Calculated properties

r²SCAN+rVV10 gives the band of the bend of SiH bonded to Cl and two Si (the lower in wavenumber of 2 such; one mode per cell) at the reacting site before the step Cl* + H* → HCl(g) (with both atoms from the first of two neighbouring top atoms that aren't dimerised (SiH-Cl and GeH-H); each site atom also has an outer H) on Si(001)-(2×1) surface terminated with hydrogen except at the reaction site (2.4 nm² supercell) an ω_harm of 653 1/cm and a harmonic frequency with H replaced by D of 485 1/cm.